First-principles data

Formula	Space group	Method	L* value	a* value	Yellowness (b*)	C* value in CIELAB color space
hexagonal NbPtZn	#194	DFT (r2SCAN)	84	0.00	1	1
Hf4ZnGa10Al	P4mm	DFT (r2SCAN)	82	0.00	-1	1
CaGa5	Immm	DFT (r2SCAN)	89	-1	2	2
tetragonal IrPd<sub>3</sub>	#139	DFT (r2SCAN)	90	0.00	3	3
monoclinic Sc<sub>3</sub>Hf<sub>2</sub>NbN<sub>6</sub>	#12	DFT (r2SCAN)	83	-1	45	45
hexagonal EuTl<sub>2</sub>	#194	DFT (r2SCAN)	85	-1	3	3
orthorhombic MgCuSi	#44	DFT (r2SCAN)	79	-5	-4	6
monoclinic Y<sub>2</sub>Sc<sub>3</sub>Ru<sub>2</sub>	#12	DFT (r2SCAN)	78	-1	-1	2
orthorhombic LiSr<sub>2</sub>Pt<sub>2</sub>Al	#72	DFT (r2SCAN)	81	-4	20	20
tetragonal Ru<sub>2</sub>AlGe	#123	DFT (r2SCAN)	66	-3	-10	11
tetragonal Ni<sub>8</sub>Pt	#139	DFT (r2SCAN)	87	0.00	1	1
ErCu4Cd	F-43m	DFT (r2SCAN)	85	0.00	11	11
orthorhombic Cu<sub>6</sub>InGe	#25	DFT (r2SCAN)	77	2	-7	7
tetragonal Sc<sub>2</sub>RhAg	#123	DFT (r2SCAN)	67	10	1	10
tetragonal Pd<sub>2</sub>ZrAl	#123	DFT (r2SCAN)	79	-2	22	22
orthorhombic Ir<sub>4</sub>Cu<sub>2</sub>B<sub>3</sub>	#38	DFT (r2SCAN)	74	-1	-2	2